Calculated properties

Crystal; Symmetry; System; Method; Remark; Result
Pb2Sn2SeTe3; C2/m; -; HSE06; -; calculated E_g^dir 0.565 eV
GaSF; Pnnm, orthorhombic; two-dimensional (2D) nanosheet, 4 monolayers; r2SCAN; -; hole effective mass (harmonic mean over directions) 6.068 m_0
TaW4Mo; P21/m, monoclinic; -; PBEsol; -; volume per atom 16 Å3/atom
MoCo4Pt; F-43m, cubic; point defect Fe_{Mo}, 1-in-4 replacement; PBEsol+DMFT; -; "highest long-lived on-site d-electron moment in the paramagnetic (PM) phase 2.469 μB; maximum short-time (τ = 0) d-shell moment 2.763 μB"
LaTiGe (100); P4/nmm, tetragonal; 6.2-Å-thick slab; HSE12s; -; calculated energy gap 0.0 eV
LaPt4Ni; P-31m; neutral Pt vacancy (8-fold site), 36-atom cell; r2SCAN; -; "average nearest-neighbor outward relaxation at the defect site -0.028 Å; max. displacement of host atoms 0.065 Å"
MgSc2Pd3 (101); P4/mmm, tetragonal; 9.3-Å-thick slab; r2SCAN; -; "average nearest-neighbor distance 2.704 Å; separation of the film's two opposite outermost atomic planes 7.973 Å; minimum interatomic distance 2.584 Å"
Sr2PtZn3Ga4; P-4m2, tetragonal; point defect Pt_{Zn}^× (5-fold site), 30-atom supercell, elemental reference states; PET-OMat-S (machine-learned potential); -; formation enthalpy -1.4 eV
C14 Laves phase BaMg2 (10-10); -; 11.3-Å-thick slab; r2SCAN; -; mean density of states in a window of roughly ±0.2 eV centred on E_F 0.910 states/eV per atom
Ta3W5 (110); P4/mmm, tetragonal; 11.3-Å-thick slab; r2SCAN; -; surface energy γ 3.2 J m-2
BaCaCdAsBi; Cmc21; (110) surface, 8.9 Å film; PBEsol; -; surface energy γ 0.7 J m-2
TiPd4Ni3Ge4 (001); P-42m, tetragonal; 19.2-Å-thick slab; r2SCAN; -; net magnetic moment μ 0.1 Bohr magnetons per atom
La2YSc; R3m, rhombohedral; -; PBEsol; -; bulk elastic modulus 36 GPa
Sr2Ni2SnSi3; Cm, monoclinic; -; r2SCAN; -; "polycrystalline P-wave velocity 5.217 km/s; transverse wave speed c_T in a polycrystalline solid 2.965 km/s; Debye characteristic temperature from elastic data 363.1 K"
Ca4YIn5; P4/mmm; -; SOGGA; -; mean density of states in a window of roughly ±0.2 eV centred on E_F 0.489 states/eV per atom
Cs2BaZnCdS4; Cm, monoclinic; -; MS-B86bl; doubtful: it includes the strain energy of another functional's geometry; E_form -1.2 eV per atom
sodium hydrogen difluoride; Pnnm, orthorhombic; -; PBEsol; -; calculated E_g^dir 7.127 eV
CsAlC2O6; P-1, triclinic; -; HSE12; -; calculated energy gap 6.9 eV
BaScAuTe3 (010); P21/m, monoclinic; 13.0-Å-thick slab; r2SCAN; -; EA 3.5 eV
Li2BaSrSb2; P-3m1, trigonal; point defect Sr_{Li}^×, supercell size: 24 atoms; r2SCAN; -; "average nearest-neighbor outward relaxation at the defect site 0.152 Å; max. displacement of host atoms 0.531 Å"
Cs2LuAgF6 (110); Fm-3m, cubic; 9.7-Å-thick slab; r2SCAN; -; ionization potential (IP) 6.0 eV
UCrO4; P21/c; (001) surface, 8.0 Å film; r2SCAN; doubtful; largest atomic spin magnetic moment 2.847 μB
BaNiSnGe2; I4mm; -; r2SCAN; -; volume per atom 22 Å3/atom
Pd3CuIn2; P4/mmm, tetragonal; -; HSE06; -; calculated energy gap 0.0 eV
Cd2SnBr6; C2/m, monoclinic; point defect Al_{Cd}, 1-in-8 replacement; rVV10; doubtful: the cell may not be fully relaxed; calculated largest spacing between adjacent energy levels near the Fermi level 1.765 eV
Y4Ru2Ag; -; (0001) film, about 8 Å thick (on the ordered crystal's own axes), with Er for the outermost Y; PBEsol; -; "mean density of states in a window of roughly ±0.2 eV centred on E_F 2.699 states/eV per atom; spin polarisation near the Fermi level -80.38 %; largest atomic spin magnetic moment 2.498 μB"
SrPdSi (001); P213, cubic; 6.5-Å-thick slab; r2SCAN; -; mean density of states in a window of roughly ±0.2 eV centred on E_F 0.469 states/eV per atom
CoAsO4; C2/m, monoclinic; two-dimensional (2D) nanosheet, 1-layer-thick film; r2SCAN; -; ionization potential (IP) 7.8 eV
Y2PdGa; P4/mmm, tetragonal; -; PET-OMat-S (machine-learned potential); -; bulk elastic modulus 74 GPa
Cd2SPo; I-42d, tetragonal; -; PBEsol; -; lowest Γ-point phonon frequency excluding acoustic modes (imaginary reported as negative) 30.22 cm⁻¹
CrNi5 (110); P4/mmm, tetragonal; 3.5-Å-thick slab; MEAM (force field); -; surface energy γ 1.9 J m-2
Hf4TaNb3N8; Pm, monoclinic; point defect Zr_{Hf} (site 3 of 4), 1-in-8 replacement; HSE06; -; substitution energy -0.1 eV